Computed values

Calculations on rhombohedral As2BaCa2O8 (R-3, no. 148) with AFQMC on cohesion (with the RPA's size correction) yield an atomisation energy per atom calculated with AFQMC of 5.13 eV/atom and a correlation share of E_coh of 41 %.
With AFQMC on cohesion (with the RPA's size correction), we obtain for rhombohedral B2BaO6Zr (R-3, no. 148) an atomisation energy per atom calculated with AFQMC of 6.87 eV/atom and a correlation share of E_coh of 28 %.
Calculations on BeWN2 (P63mc) with AFQMC on cohesion (with the RPA's size correction) yield an atomisation energy per atom calculated with AFQMC of 6.41 eV/atom and a correlation share of E_coh of 52 %.
With AFQMC on cohesion (with the RPA's size correction), we obtain for monoclinic As4HgZn (C2, no. 5) an atomisation energy per atom calculated with AFQMC of 2.28 eV/atom and a correlation share of E_coh of 77 %.
Calculations on monoclinic AuGeP (Cc, no. 9) with AFQMC on cohesion (with the RPA's size correction) yield an atomisation energy per atom calculated with AFQMC of 3.79 eV/atom and a correlation share of E_coh of 61 %.
When CdS (phase not stated) is measured, the cohesive energy is 128 kcal/mol (atomization energy per formula unit). With AFQMC on cohesion (with the RPA's size correction), we obtain for NaCl-type CdS an atomisation energy per atom calculated with AFQMC of 2.79 eV/atom and a correlation share of E_coh of 45 %.
With AFQMC on cohesion (with the RPA's size correction), we obtain for orthorhombic HgLiNaO2 (Cccm, no. 66) an atomisation energy per atom calculated with AFQMC of 3.05 eV/atom and a correlation share of E_coh of 49 %.
Calculations on TeSeO4 (Ima2) with AFQMC on cohesion (with the RPA's size correction) yield an atomisation energy per atom calculated with AFQMC of 3.55 eV/atom and a correlation share of E_coh of 69 %.
Experimentally, S3Sc2 (Fddd) has a cohesive energy of 5.71 eV per atom (heats of formation). Calculations on monoclinic S3Sc2 (C2/m, no. 12) with AFQMC on cohesion (with the RPA's size correction) yield an atomisation energy per atom calculated with AFQMC of 5.56 eV/atom and a correlation share of E_coh of 32 %.
With AFQMC on cohesion (with the RPA's size correction), we obtain for tetragonal As2BGa (I-42d, no. 122) an atomisation energy per atom calculated with AFQMC of 3.90 eV/atom and a correlation share of E_coh of 46 %.
Calculations on Ra2CaMoO6 (Fm-3m) with AFQMC on cohesion (with the RPA's size correction) yield an atomisation energy per atom calculated with AFQMC of 5.66 eV/atom and a correlation share of E_coh of 46 %.
Calculations on NaLi3Sr2S4 (P3m1) with AFQMC on cohesion (with the RPA's size correction) yield an atomisation energy per atom calculated with AFQMC of 3.94 eV/atom and a correlation share of E_coh of 28 %.